## Pd2NiAu (P4/mmm)
DFT (LDA) results
remark: doubtful: the average over energy may be far from the value at the Fermi level itself, and can even change the other way
electron spin polarization in an energy window around EF: -40.87 %

## rhombohedral Ni₂Cu₄Al(112̄0) surface (R3m, #160), slab thickness = 6.4 Å
DFT (LDA) results
electron spin polarization in an energy window around EF: -29.80 %